Computed values

Crystal & Symmetry & System & Method & Remark & γ$_{surf}$ [J m-2] \\
\hline
Sc2Nb2AuAg & Cm & (010) surface, 6.1 Å film & GGA-PBE & - & 1.40 \\
VW$_2$Si$_6$ & Immm, no. 71 & (001) facet, 9.5 Å film & GGA-PBE & doubtful: it includes the strain energy of another functional's geometry & 2.80 \\
Sr$_2$AgO$_4$ & I4/mmm, no. 139 & (001) facet, 12.5 Å film & vdW-DF & doubtful & 0.80 \\
NaInS$_2$ & R$\bar{3}$m, no. 166 & (11$\bar{2}$0) facet, 5.7 Å film & MACE-MPA-0 (machine-learned potential) & - & 0.54 \\
TaNiSi & F$\bar{4}$3m, no. 216 & (110) facet, 7.9 Å film & GGA-PBE & doubtful: it includes the strain energy of another functional's geometry & 1.77 \\
β-Mn$_2$V$_2$O$_7$ & C2/m, no. 12 & (010) facet, 4.3 Å film & MACE-MPA-0 (machine-learned potential) & - & 0.83 \\
IrO2 & P42/mnm & (001) surface, 6.3 Å film & MACE-MPA-0 (machine-learned potential) & - & 2.04 \\
Pt2Si & I4/mmm & (100) surface, 9.8 Å film & GGA-PBE & - & 1.59 \\
SnS$_2$ & Fd$\bar{3}$m, no. 227 & (001) facet, 10.4 Å film & revTPSS & doubtful: it includes the strain energy of another functional's geometry & 0.34 \\
Na$_3$ClI$_2$ & P$\bar{3}$m1, no. 164 & (11$\bar{2}$0) facet, 4.4 Å film & PET-MAD-S 1.6 (machine-learned potential) & - & 0.21 \\
Ga$_3$PAsSb & P3m1, no. 156 & (11$\bar{2}$0) facet, 8.1 Å film & GGA-PBEsol & - & 0.58 \\
B20 NiSi & - & (001) facet, 9.0 Å film & PET-OMat-S (machine-learned potential) & - & 0.84 \\
rocksalt TiN & Fm$\bar{3}$m, no. 225 & (001) facet, 6.3 Å film & PET-OMat-S (machine-learned potential) & - & 1.09 \\
TiSiC$_2$ & P3m1, no. 156 & (11$\bar{2}$0) facet, 8.1 Å film & RPBE & doubtful: it includes the strain energy of another functional's geometry & 1.66 \\
Cu2Sb & P4/nmm & (001) surface, 12.3 Å film & PBE+D3(BJ) & doubtful: it includes the strain energy of another functional's geometry & 1.15 \\
Mg3Zn2O5 & Immm & (010) surface, 6.4 Å film & GGA-PBE & - & 0.76 \\